tetragonal P42/nmc HfO2, epitaxially strained to the (111) plane of the polar phase at -3% biaxial strain, in its own lowest-energy orientation; r2SCAN+rVV10 (remark: the tetragonal cell is distorted, and is tetragonal only on average); mean Born effective charge of Hf: 5.00 e; mean Born effective charge of O: -2.50 e
o-Hf0.5Zr0.5O2 (Pca2₁, polar), (011) epitaxial film, +1% biaxial strain, alloy modeled by one Hf16Zr16O64 SQS; r2SCAN+rVV10; mean Born effective charge of Hf: 5.24 e; mean Born effective charge of Zr: 5.33 e; mean Born effective charge of O: -2.64 e